{"compound": "triclinic AgFeCl3I", "space_group": "P1", "method": "mTASK", "max. atomic spin moment ms [μ_B]": 4.050}